Crystal	Symmetry	Theory	Lowest ω_opt(Γ) (< 0 if imaginary) [cm-1]
orthorhombic La2Ir2Ni	Immm	PET-OMat-S (machine-learned potential)	60.51